Simulation summary

Be1 Mg2 S4 Zn1 in P-42m, tetragonal / M06-SX (remark: doubtful: it includes the strain energy of another functional's geometry) / mixing energy relative to BeZn$_3$S$_4$ and BeMg$_3$S$_4$ in the P-43m structure: 5.743 meV/atom